{"formula": "SnGeO4", "sg": "Cmmm", "case": "+0.75% shear strain between [100] and [001]", "xc": "DFT-PBEsol", "mean distance to the nearest neighbour [Å]": 1.928, "shortest distance from O to its first shell of neighbours [Å]": 1.884, "longest distance from O to its first shell of neighbours [Å]": 2.079}
{"formula": "tetragonal MnNi6Pd", "sg": "P4/mmm", "xc": "MACE-MPA-0 (machine-learned potential)", "shear modulus (Hill average) [GPa]": 88.58, "Young's modulus (Hill average) [GPa]": 229.0, "elastic constant C11 [GPa]": 262.5, "elastic constant C12 [GPa]": 148.7, "elastic constant C13 [GPa]": 145.3, "elastic constant C33 [GPa]": 252.2}